DFT results

With DFT-PBEsol, we obtain for an In_Ga center (12-fold site) in intermetallic Ca₃Zn₂Ga₉ (C2/m) (1 in 18) a substitution energy of 0.07 eV.

Calculations on CaLaIrZn (C2) with OFR2 yield a calculated band gap of 0.00 eV.

With PET-OMAD-S (machine-learned potential), we obtain for intermetallic W₄Mo₅ (I4/mmm) a bulk modulus of 276 GPa.

Calculations on Sc4Ag2CuAl (R-3m) with PET-OMat-S (machine-learned potential) yield a bulk modulus of 80 GPa.